DFT (r2SCAN) gives dilute B substituting for Ge in D019 Mn3Ge an E_sol at the solubility limit of 2.02 eV, a relaxation volume ΔV_rel of -11.4 Å³ per solute atom and a μ_solute of -0.2 μB. DFT (r2SCAN) predicts that dilute Hf substituting for Mn in zeta-Mn2N has an E_sol at the solubility limit of 1.47 eV and a relaxation volume ΔV_rel of 5.9 Å³ per solute atom. DFT (r2SCAN) predicts that a dilute P solute in Ni3PtSi4 [P21/m] (remark: it replaces Si) has an E_sol at the solubility limit of 0.54 eV and a relaxation volume ΔV_rel of 0.1 Å³ per solute atom. DFT (r2SCAN) predicts that a dilute La impurity in BaRu2Ge2 [Fddd] (remark: it replaces Ba) has an E_sol at the solubility limit of 0.53 eV and a relaxation volume ΔV_rel of -6.3 Å³ per solute atom.